DFT results

compound, symmetry, case, theory, remark, electron-phonon coupling strength λ, mean free path of electrons at 300 K [nm]
YTi3, Cmcm, -, r²SCAN, -, 0.529, 2.423
CuHfIrSc, #216, -, r²SCAN, -, 0.579, 3.304
CaPt₂Y, #225, -, PBEsol, -, 0.222, 16.48
PdTeSe, Pmn21, -, PBEsol, -, 0.750, 3.641
GeMoSi, #65, -, r²SCAN, doubtful, 0.090, 33.79
CuMoTi, #129, +0.75% (100) biaxial strain, PBEsol, -, 0.260, 9.863
VW2N3, Cm, -, r²SCAN, -, 0.755, 3.865
CoGa₂, #123, -1% (110) biaxial strain, r²SCAN, -, 0.360, 12.65
CuSr₂, #225, in the unit cell of Sr₂Rh, PBEsol, doubtful, 0.925, 2.501
HfTiW, #74, -, r²SCAN, doubtful, 1.078, 1.108
AlRu, #123, -, PBEsol, -, 0.358, 9.000
LaIr, Cmcm, -, r²SCAN, doubtful, 0.137, 17.97